Simulation summary

Y3Ni6Cu2 in Im-3m
functional: r²SCAN
bulk modulus B: 115 GPa

cubic Sn8Ga7Pt8Fe in F-43m
functional: r²SCAN
bulk modulus B: 117 GPa

monoclinic SnNi3Li2O8 in C2/m
functional: r2SCAN+U
bulk modulus B: 120 GPa

triclinic SnTi4O10 in P-1
functional: r2SCAN+rVV10
bulk modulus B: 213 GPa

triclinic VSi15C8N32 in P1
functional: r²SCAN
bulk modulus B: 86 GPa

rhombohedral Ga6Fe6Mn in R-3m
functional: r²SCAN
bulk modulus B: 121 GPa

GdInO3 in P63/mmc
functional: r²SCAN
bulk modulus B: 156 GPa

A15 Mo3Si
functional: r2SCAN+rVV10
bulk modulus B: 270 GPa

hexagonal V3Ta2Ge in P63/mmc
functional: r2SCAN+rVV10
bulk modulus B: 203 GPa

hexagonal CoMoP2 in P63/mmc
functional: GGA-PBEsol
bulk modulus B: 233 GPa

Sc2OsRh in Fm-3m
functional: r2SCAN+rVV10
bulk modulus B: 168 GPa

TaZn3 in Pm-3m
functional: GGA-PBEsol
bulk modulus B: 149 GPa